A neutral Zr vacancy (site 2 of 5) in HfZr12Al3 (space group P4/mmm) (32-atom cell, from the pure elements) was studied in DFT-PBEsol, where its energy of formation equals 2.1 eV.
A neutral F vacancy in KOsF6 (space group R-3) (24-atom cell, from the pure elements) was studied in DFT-r2SCAN (remark: doubtful), where its energy of formation equals 4.5 eV.
The neutral aluminum vacancy in ordered In₀.₇₅Al₀.₂₅P (space group I4̄2m, tetragonal) (32-atom supercell, elemental reference states) was studied in DFT-PBEsol, where its energy of formation equals 4.7 eV.
Within DFT-HSE06, a neutral selenium-on-tellurium antisite defect (site 2 of 4) in ZnHg₆Se₃Te₄ (space group Cm, monoclinic) (42-atom supercell, elemental reference states) (remark: doubtful: it includes the strain energy of another functional's geometry) is found to have an energy of formation of -0.1 eV.
Within DFT-r2SCAN, the neutral platinum vacancy in intermetallic WRu₂Pt (space group P4/mmm, tetragonal) (32-atom supercell, elemental reference states) is found to have an energy of formation of 3.8 eV.
Within SevenNet-l3i5+D3(BJ) (machine-learned potential), neutral interstitial copper in BaP₂O₄H₄ (space group Ccce, orthorhombic) (44-atom supercell, elemental reference states) (remark: doubtful) is found to have an energy of formation of 1.7 eV.
Within rMS-RPBEl, a neutral Zr vacancy (site 3 of 3) in Zr3Ta5C8 (space group Cm) (48-atom cell, from the pure elements) (remark: doubtful: it includes the strain energy of another functional's geometry) is found to have an energy of formation of 7.4 eV.
The neutral oxygen vacancy (next to 1 Mg, 2 Sn and 1 Zn) in magnesium zinc tin oxide MgZnSnO₄ (space group Imma, orthorhombic) (28-atom supercell, elemental reference states) was studied in DFT-PBEsol, where its energy of formation equals 4.6 eV.
Within DFT-r2SCAN, a neutral phosphorus-on-selenium antisite defect (site 1 of 2) in Sc₄PSe₂S (space group P2/m, monoclinic) (32-atom supercell, elemental reference states) is found to have an energy of formation of 0.2 eV.
Within SevenNet-0 (machine-learned potential), the neutral antimony vacancy (site 4 of 6) in In₇AsSb₆ (space group R3m, rhombohedral) (42-atom supercell, elemental reference states) is found to have an energy of formation of 1.4 eV.
Within MACE-MPA-0 (machine-learned potential), a neutral molybdenum-on-tungsten antisite defect in intermetallic NbWMo₂ (space group Fm3̄m, cubic) (32-atom supercell, elemental reference states) is found to have an energy of formation of 0.1 eV.
Within DFT-HSE06, neutral interstitial hydrogen in lanthanum yttrium selenide LaY₄Se₅ (space group R3̄m, rhombohedral) (30-atom supercell, elemental reference states) (remark: doubtful: it includes the strain energy of another functional's geometry) is found to have an energy of formation of -0.2 eV.
Within DFT-PBEsol, a neutral fluorine self-interstitial in palladium thallium fluoride PdTl₂F₅ (space group P4/mmm, tetragonal) (32-atom supercell, elemental reference states) (remark: doubtful) is found to have an energy of formation of -1.9 eV.
A neutral iron-on-aluminum antisite defect in intermetallic Fe₅Al₃ (space group Im3̄m, cubic) (32-atom cell, Al-rich growth conditions) was studied in BEEF-vdW (remark: doubtful: it includes the strain energy of another functional's geometry), where its energy of formation equals 0.9 eV.
Within SCAN, a neutral Ni vacancy in TiPdNiAl (space group F-43m) (32-atom cell, from the pure elements) (remark: doubtful: it includes the strain energy of another functional's geometry) is found to have an energy of formation of 1.2 eV.
A neutral H interstitial in VNbO4 (space group Pmma) (24-atom cell, from the pure elements) was studied in DFT-PBEsol, where its energy of formation equals 1.0 eV.